Computed values

We ran ωB97M-V/SMD//B3LYP-D4 with no outer waters on the aqueous ligand substitution [Zr(OH)$_{4}$(H$_{2}$O)$_{2}$] + HNO$_{2}$ → [Zr(NO$_{2}$)(OH)$_{3}$(H$_{2}$O)$_{2}$] + H$_{2}$O (ligand, in any protonation state: nitrite) (remark: not checked against measurements, and ωB97M-V/SMD's mean absolute error on binding constants is 8.1 log units) and found that its log K at 25 °C is 4.0 and its Δ$_{r}$G° at 25 °C is -22.8 kJ mol⁻¹.

When the cleavage of the Si-N bond in SiF$_{3}$-NH$_{2}$ (a Si3N4 model cluster) by aqueous F⁻ (with 3 extra explicit water molecules and 1 M etchant, via an associative route) is calculated with DLPNO-CCSD(T)/CBS//B3LYP-D4 plus ωB97M-V/SMD solvation (remark: this method missed its lab check), the Gibbs free energy of the reactant complex relative to the separated reactants at 25 °C is 41.8 kJ mol⁻¹, the Gibbs free energy of the first intermediate (adduct) relative to the separated reactants at 25 °C is -25.9 kJ mol⁻¹, the G(TS2) − ΣG(isolated reactants) for the Si–O bond-forming step at 25 °C is 16.0 kJ mol⁻¹, the ΔG of the second intermediate vs. separated reactants (adduct, 25 °C) is 18.8 kJ mol⁻¹, the free energy of adduct intermediate IM3 with respect to the isolated reactants at 25 °C is -68.9 kJ mol⁻¹ and the Gibbs free energy of the fourth transition state (Si-N bond cleavage) relative to the separated reactants at 25 °C is -35.1 kJ mol⁻¹.

When one F atom captured by the Ti monovacancy in AlTi [P4/mmm, #123] is calculated with r2SCAN+rVV10 on rescaled r2SCAN geometries (remark: not checked against measurements; run without spin, though r2SCAN would give the crystal moments), the base-10 logarithm of the number of vacancies per host atom needed to bind half of the fluorine atoms at 100 °C is -15.8, the base-10 logarithm of the number of vacancies per host atom needed to bind half of the fluorine atoms at 400 °C is -9.2 and the base-10 logarithm of the number of vacancies per host atom needed to bind half of the fluorine atoms at 800 °C is -6.2.

We ran harmonic transition-state theory on optB88-vdW//rev-vdW-DF2 on the reaction Al(dmap)(CH3)* → Al(CH3)* + dmap* on Al-terminated θ-CuAl2(001) (dmap: 1-dimethylamino-2-propoxide) (remark: the same calculation in rev-vdW-DF2 missed its lab check on barriers; the surface itself rearranges) and found that its log10(k$_{f}$/s⁻¹) at 200 °C is 3.4, its log10(k$_{f}$/s⁻¹) at 300 °C is 5.1, its log10(k$_{f}$/s⁻¹) at 400 °C is 6.2 and its log10 of the backward rate constant in site⁻¹ s⁻¹ at 300 °C and unit coverages is 6.9.

When an H at an O vacancy site in amorphous In Zn oxide with In and Zn in the atomic ratio 1:5 (Zn–H–Zn bridge in charge state +1, bonds of 1.71 and 1.75 Å, min. H···O separation 2.89 Å) is calculated with r2SCAN (remark: a learned potential made the glass; this method's wavenumbers just missed their lab check), the ω$_{max}$ of H (harmonic) is 1368 cm-1 and the net charge on H by Bader partitioning is -0.46 e.

We ran B2GP-PLYP-D3(BJ)//ωB97X-D3(BJ) on gaseous MoCl3(PMe3)2⁻ (triplet, anion of: trichlorobis(trimethylphosphine)molybdenum) (remark: the singlet is spin-contaminated, so the true gap is probably about twice this) and found that its ΔE(triplet → singlet) excluding zero-point energy is 0.32 eV.

When H2 adsorbed on a full inhibitor layer of CF3COOH (bound by CF3COOH + OH* → C2O2F3* + H2O; 0.7 per nm²) on methylated amorphous SiO2 (a model of SiOCH), with 2.8 Si-CH3 and 1.4 OH per nm² (1.45 nm² cell) is calculated with transition-state theory on r2SCAN+rVV10 (remark: this method missed its lab check on layers' densities and losses; one patch of a glass that a learned potential made; the slab may have a lower form), the log10 A (s⁻¹), molecular desorption, 250 °C is 12.0, the log10 of the molecular desorption rate constant in s⁻¹ at 150 °C is 12.1, the log10 of the molecular desorption rate constant in s⁻¹ at 250 °C is 12.1, the log10 of the molecular desorption rate constant in s⁻¹ at 350 °C is 12.1 and the log10 of the molecular desorption rate constant in s⁻¹ at 450 °C is 12.1.

We ran transition-state theory on optB88-vdW//r2SCAN+rVV10 on HfCl4 adsorbed on a full inhibitor layer of benzotriazole (bound by benzotriazole → C6H4N3* + ½ H2; 4.7 per nm²), less one molecule per cell, on Cu (111), bare (lateral cell area 1.48 nm², under 10 Pa of gas) (remark: not checked against measurements; the inhibitors move aside, over an unknown barrier; with estimated vibrations) and found that its log10 θ$_{eq}$ of the intact molecule at 250 °C, neglecting reactions is -0.7.

We ran detailed balance with unit sticking on rev-vdW-DF2 on Al(CH3)3 adsorbed on Ru(0001) (remark: this method missed its lab check on binding energies; some starts fell apart, so it may be short-lived) and found that its log₁₀ of the desorption rate coefficient in s⁻¹ at 200 °C is -1.2, its log₁₀ of the desorption rate coefficient in s⁻¹ at 300 °C is 2.2 and its log₁₀ of the desorption rate coefficient in s⁻¹ at 400 °C is 4.5.

We ran G0W0 from r2SCAN + r2SCAN relaxation energies on yttrium on the carbon site in 4H-SiC (at the 2a Wyckoff position with 4 Si nearest neighbours, average distance 1.89 Å) (remark: an unsure finite-size correction; less sure for a partly filled d or f shell; the host's gap may be too narrow; not converged with the cell's size; not checked against measurements) and found that its (4+/3+) charge transition level above the VBM is 0.61 eV and its (3+/2+) charge transition level above the VBM is 1.34 eV.

We ran LDA on polar orthorhombic (Pca21) Hf$_{0.25}$Zr$_{0.75}$O$_{2}$ (0 GPa, Zr$_{24}$Hf$_{8}$O$_{64}$ quasirandom supercell, single configuration, single domain, 1-axis on the long axis, 3-axis on the polarization vector as defined from cubic fluorite) (remark: not checked against measurements) and found that its piezoelectric coefficient d$_{33}$ is -3.2 pm/V, its piezoelectric coefficient d$_{31}$ is -0.9 pm/V, its piezoelectric coefficient d$_{32}$ is -2.6 pm/V, its piezoelectric coefficient d$_{15}$ is -1.9 pm/V, its piezoelectric coefficient d$_{24}$ is 8.5 pm/V and its d33,f (clamped film, along c) is -4.45 pm/V.

When orthorhombic antipolar Hf$_{0.5}$Zr$_{0.5}$O$_{2}$ (space group No. 61, Pbca) containing yttrium on 6.25% of its cation sites and charge-balancing oxygen vacancies on 1.56% of its O sites (epitaxially strained to the (111) plane of the polar phase at 0% biaxial strain, in its own lowest-energy orientation, single Hf$_{15}$Zr$_{15}$Y$_{2}$O$_{63}$ SQS) is calculated with r2SCAN+rVV10 (remark: not checked against measurements), the energy difference from the polar Pca2_1 film, E − E$_{film}$(Pca2_1) is -12.7 meV per formula unit.

We ran r2SCAN-D4/SMD//B3LYP-D4 on the aqueous cleavage of the Si-Si bond of Si(GeH3)2(OH)-SiH3 (a cluster model of SiGe) by HF (3 further explicit waters, etchant at 1 mol/L, associative path) (remark: this method missed its lab check; the change with temperature is unreliable) and found that its common logarithm of the transition-state theory (TST) rate per bond per second in 1 molar etchant at 80 °C is -3.0.

We ran r2SCAN on r2SCAN+rVV10 geometries on a C atom (bonded to 2 O and C, and to Ru of the surface) of intact adsorbed acetic acid on bare RuAl(110) (coverage 1.00 per nm²) and found that its Bader charge on C in the ground state is 0.94 e, its final-state Bader charge of C, including the core-hole charge is -0.01 e and its increase in the adsorbate's Bader electron population with the core hole (an overestimate of the charge transfer) is 0.84.

When the 8-cation-layer α-Al$_{2}$O$_{3}$(0001) slab (corundum, R$\bar{3}$c) in vacuum (hkl in the 4.8 × 4.8 × 13.0 Å cell setting, 2 HF/20 Å² adsorbed on each face) is calculated with r2SCAN on r2SCAN+rVV10 geometries (remark: not checked against measurements), the surface energy per unit area (mean of both faces, relative to the crystal and free HF at 0 K) is -0.88 J/m2, the energy relative to bulk corundum (α phase, R$\bar{3}$c) and isolated HF at 0 K is -134.7 meV per cation and the E$_{ads}$ per HF on the clean slab (negative if exothermic) is -1.708 eV.

We ran scalar-relativistic Hartree-Fock on an isolated system of one neutral fluorine atom and one neutral tellurium atom (lowest electronic state found, relative to the separated-atom limit) (remark: not checked against measurements) and found that its V(r = 1.1 Å) is 45.61 eV, its V(r = 1.2 Å) is 25.79 eV, its V(r = 1.3 Å) is 13.82 eV, its V(r = 1.4 Å) is 6.693 eV, its V(r = 1.5 Å) is 2.551 eV and its V(r = 1.6 Å) is 0.237 eV.